DFT results

- aqueous [Ca(C2H4O7P2)(H2O)5]²⁻, pentagonal bipyramidal, singlet, ligand bound by 2 phosphoryl O, protonated at alcohol O; ligand, in any protonation state: 1-hydroxyethane-1,1-diphosphonate: B3LYP-D4/C-PCM with 12 explicit outer waters mean bond length from Ca to the ligand's phosphoryl O 2.338 Å, mean bond length from Ca to water 2.486 Å, number of hydrogen bonds donated to the outer waters 5, number of hydrogen bonds accepted from the outer waters 12